Computed values

PBE+D3(BJ) predicts that the neutral O_i defect in Ta2WMoS8 (#25) (24 atoms per supercell, pure elements as reference) (remark: doubtful: the cell, or its vacuum, may be too small for this result) has an energy of formation of -0.5 eV. MACE-MPA-0 (machine-learned potential) predicts that a neutral Mo-on-W antisite (next to 4 Mo and 4 W) in W3Mo5 (C2/m) (32-atom cell, Mo-rich) has an energy of formation of 0.0 eV. PBEsol predicts that a neutral W vacancy (next to 6 Si, 4 Ti and 2 W) in TiW2NbSi4 (Pmm2) (32-atom cell, from the pure elements) has an energy of formation of 1.6 eV. PBE predicts that the neutral V_As defect (next to 4 In) in In2Al2PAs3 (#160) (32 atoms per supercell, pure elements as reference) (remark: doubtful: it includes the strain energy of another functional's geometry) has an energy of formation of 1.8 eV. PBEsol gives the neutral Ru_Al defect in LaRu2Al2B (#123) (24 atoms per supercell, pure elements as reference) (remark: doubtful: it includes the strain energy of another functional's geometry) an energy of formation of 2.5 eV. PBE predicts that the neutral V_O defect in Ba2LaTaO6 (#148) (30 atoms per supercell, pure elements as reference) (remark: doubtful: it includes the strain energy of another functional's geometry) has an energy of formation of 6.5 eV. optB86b-vdW predicts that a neutral Co vacancy in CoNiSi4 (P4/mmm) (24-atom cell, from the pure elements) (remark: doubtful: it includes the strain energy of another functional's geometry) has an energy of formation of 2.9 eV. r²SCAN gives the neutral H_i defect in ScAl2N3 (#71) (30 atoms per supercell, pure elements as reference) an energy of formation of 2.7 eV. PBEsol gives the neutral V_Hg defect in ordered Mg0.5Hg0.5Se (#8) (biaxial ε∥ = +2% in (10-10) ({211} in cubic indices), 36 atoms/cell, μi from the pure elements) an energy of formation of 2.6 eV. r²SCAN predicts that the neutral V_C defect (next to 2 Ta and 4 Ti) in TiTaC (#74) (24 atoms per supercell, pure elements as reference) has an energy of formation of 2.8 eV. LDA gives a neutral Ga vacancy (site 1 of 4) in Ga4AlAs5 (Cm) (30-atom cell, from the pure elements) (remark: doubtful: it includes the strain energy of another functional's geometry) an energy of formation of 3.9 eV. PBEsol predicts that the neutral V_Cu defect in copper(I) chromite (#12) (32 atoms per supercell, pure elements as reference) has an energy of formation of 0.7 eV. r2SCAN+SOC predicts that the neutral V_Ga defect in ordered TiGa0.5Al0.5 (#47) (32 atoms per supercell, pure elements as reference) (remark: doubtful: it includes the strain energy of another functional's geometry) has an energy of formation of 3.0 eV. LAK gives a neutral P-on-Mo antisite (site 2 of 2) in MoP (P63/mmc) (32-atom cell, Mo-rich) (remark: doubtful: it includes the strain energy of another functional's geometry) an energy of formation of 5.5 eV. MACE-MPA-0 (machine-learned potential) predicts that the neutral V_Bi defect in bismuth oxyselenide (#139) (25 atoms per supercell, pure elements as reference) has an energy of formation of 3.6 eV. r²SCAN gives the neutral V_Ti defect in WTiC2 (#187) (32 atoms per supercell, pure elements as reference) (remark: doubtful) an energy of formation of 5.3 eV.